## trigonal zirconium disulfide in P-3m1, -1.5% biaxial strain in the (0001) plane
TASK results
hole mass (harmonic mean over directions): 0.669 m_e